Computed values

Formula  Symmetry  Theory  Result
C7H4BrN3O2  P21/c  r2SCAN+rVV10 shifted to the HSE06 gap  refractive index for 589 nm light polarised at an angle of 42° to the a-axis 1.54; refractive index n along [010] at λ = 589 nm 2.14; RI at 589 nm (28° from the c axis) 2.72
CdTiSiO5  No. 15  r2SCAN shifted to the HSE06 gap  refractive index n along [010] at λ = 589 nm 2.03; n (λ = 589 nm, E nearly ⊥ bc) 2.03; RI at 589 nm (3° from the c axis) 2.17
SrCa2TeO6  P21/c  r2SCAN shifted to the HSE06 gap  refractive index (589 nm, nearly ⊥ ab plane) 1.82; refractive index for 589 nm light polarised at an angle of 6° to the a-axis 1.84; refractive index n along [010] at λ = 589 nm 1.84
Na4PbGe2Se6  No. 5  r2SCAN+rVV10 shifted to the HSE06 gap  refractive index (589 nm, nearly ⊥ ab plane) 2.73; refractive index n along [010] at λ = 589 nm 2.79; refractive index for 589 nm light polarised at an angle of 4° to the a-axis 2.79
Ba2CoF6  No. 64  r2SCAN+U shifted to the HSE06 gap  RI at 589 nm (along a) 1.52; refractive index n along [010] at λ = 589 nm 1.54; refractive index at 589 nm for light polarized along c 1.54
TiTaO4  No. 14  r2SCAN+U shifted to the HSE06 gap  refractive index n along [010] at λ = 589 nm 2.33; refractive index for 589 nm light polarised at an angle of 29° to the a-axis 2.33; RI at 589 nm (52° from the c axis) 2.55
Fr3Ca2Cl7  I4/mmm  r2SCAN+rVV10 shifted to the HSE06 gap  ordinary index n_o at 589 nm (E ⊥ c) 1.68; refractive index at 589 nm for light polarized along c 1.69
Ba3Ta2Se8  No. 3  r2SCAN+rVV10 shifted to the HSE06 gap  refractive index at 589 nm normal to the ab plane 3.70; refractive index n along [010] at λ = 589 nm 3.87; RI at 589 nm (along a) 4.23
CuHgSBr  No. 51  r2SCAN+rVV10 shifted to the HSE06 gap  RI at 589 nm (along a) 3.08; refractive index n along [010] at λ = 589 nm 2.49; refractive index at 589 nm for light polarized along c 2.66
YInO3 (yttrium indate)  No. 194  r2SCAN shifted to the HSE06 gap  ordinary index n_o at 589 nm (E ⊥ c) 1.98; refractive index at 589 nm for light polarized along c 1.96
Na2Pd(NO2)4  Pna21  r2SCAN shifted to the HSE06 gap  RI at 589 nm (along a) 1.85; refractive index n along [010] at λ = 589 nm 1.84; refractive index at 589 nm for light polarized along c 1.95
Ag2Cr2O7 (disilver dichromate)  No. 12  r2SCAN shifted to the HSE06 gap  RI at 589 nm (along a) 2.84; refractive index n along [010] at λ = 589 nm 3.78; refractive index at 589 nm normal to the ab plane 3.86